First-principles data

crystal, symmetry, system, theory, remark, result, measured
ordered PtSe1.5S0.5, "P2/m, no. 10", -, PET-OMAD-S (machine-learned potential), doubtful: it includes the strain energy of another functional's geometry, "energy of mixing ΔE_mix (reference states: PtS2 and PtSe2, both in space group R-3m) 5.018 meV atom⁻¹", -
BaMgS2, "Pnma, no. 62", "(100) surface, 3.6 Å film", DFT-r2SCAN, -, theoretical min. direct gap 2.920 eV, -
NbPtSi, Pnma, "(110) surface, 4.9 Å film", DFT-HSE06, -, vacuum work function 4.8 eV, -
Li3CeBiAs, "C2/m, no. 12", -, DFT-r2SCAN, doubtful: it includes the strain energy of another functional's geometry, "energy of mixing ΔE_mix (reference states: Li3CeAs2 and Li3CeBi2, both in space group P-3m1) 22.59 meV atom⁻¹", -
SrPdF4, "I4/mcm, no. 140", "potassium replacing strontium, 1 in 4", PET-OMat-S (machine-learned potential), -, substitution energy 4.2 eV, -
Mg8Ag2In, "Imm2, no. 44", "cadmium replacing indium, 1 in 4", DFT-PBEsol, -, mean density of states in a window of roughly ±0.4 eV centred on EF 0.324 states/eV per atom, -
PdAuO2, P63/mmc, -, DFT-HSE06, -, mean density of states in a window of roughly ±0.4 eV centred on EF 0.461 states/eV per atom, -
cotunnite HfO2, Pnma, "P substituting for O (3-fold site), 1 in 16", DFT-HSE06, -, theoretical largest Eg near the Fermi energy 1.582 eV; theoretical HOMO-LUMO gap 1.582 eV; total spin moment ms of the cell 1 μB; highest spin magnetic moment among all atomic sites 0.447 μB, undoped HfO2 (phase not stated): band gap 5.5 eV